DFT results

## 1T-titanium diselenide (P-3m1, no. 164), orbitals: Se Ti
r2SCAN+rVV10 results
calculated band gap of a free layer: 0.00 eV

## Mn<sub>2</sub>CoBe (100) (P4<sub>2</sub>/mnm, no. 136)
r2SCAN meta-GGA results
surface energy: 2.15 J/m2

## Tl<sub>4</sub>SnS<sub>3</sub> (P2<sub>1</sub>/c, no. 14)
r2SCAN+rVV10 results
shear modulus: 11 GPa
Young's modulus: 28 GPa

## W<sub>7</sub>Cr (Im-3m, no. 229)
revTPSS results
energy of formation: 0.05 eV/atom

## ErYO2(SeO4) (P-1)
r2SCAN+rVV10 results
energy of formation: -2.65 eV/atom

## Ca2OSe (Pmmn)
r2SCAN meta-GGA results
density: 3.55 g/cm³
energy above competing phases: 53 meV/atom
cohesive energy: 5.10 eV/atom

## Ca<sub>5</sub>CAs<sub>2</sub> (P2<sub>1</sub>/c, no. 14)
r2SCAN meta-GGA results
energy of formation: -0.79 eV/atom

## AlGeBi (I41md)
r2SCAN+rVV10 results
density: 5.91 g/cm³
energy above competing phases: 99 meV/atom
cohesive energy: 3.35 eV/atom
states at Fermi level: 0.04 per eV per atom

## VO2(M1) (P21/c)
r2SCAN+DMFT at 600 K, paramagnetic results
paramagnet's largest lasting local moment along one axis by DMFT: 1.00 μB

## AgBiO<sub>2</sub> (P2<sub>1</sub>/m, no. 11)
HSE06 hybrid DFT results
calculated least direct gap: 2.82 eV

## Fe<sub>2</sub>Ga<sub>2</sub>VO<sub>8</sub> (Cm, no. 8)
r2SCAN+U results
net moment: 0.00 μB/atom

## Li<sub>2</sub>BaI<sub>4</sub> (I422, no. 97)
r2SCAN meta-GGA results
shear modulus: 10 GPa
Young's modulus: 25 GPa